DFT results

According to DFT (PBEsol), Cu4AgAl in C2/m, No. 12 has a ρ_calc of 8.465 g/cm³, an avg. NN distance r_NN of 2.563 angstrom, an a-axis lattice constant of 8.403 angstrom, a unit-cell parameter b of 3.631 angstrom, a unit-cell edge length c of 5.309 angstrom and a ∠(a, c) of the conventional cell of 109.6 deg. At the AM05 level, CoAuAgIn in I-4m2, No. 119 shows a magnetic moment per atom of 0.00 μB per atom. According to revTPSS, Ir3NiCu2 in P4mm, No. 99 (at the lattice parameters of Co3NiCu2) has a DOS within ~0.2 eV of E_F of 0.735 states/eV per atom. According to HSE06 hybrid DFT, KBa2BiO5 in Immm, No. 71 has a heat of formation of -1.85 eV atom⁻¹.